First-principles data

WSiC₂ (112̄0) [P6₃mc], thickness t = 6.2 Å by DFT (PBEsol) => γ_surf 2.21 J m-2
lead tin selenide Pb₂SnSe₃ [Immm], (100) face, thickness t = 4.3 Å by DFT (PBEsol) => γ_surf 0.26 J m-2
C54-titanium disilicide (100), thickness t = 5.9 Å by DFT (PBE) (remark: doubtful: it includes the strain energy of another functional's geometry) => γ_surf 2.12 J m-2
W2MoSi6 [C222], (001) surface, 6.6 Å film by PET-OMat-S+D3(BJ) (machine-learned potential) => γ_surf 2.58 J m-2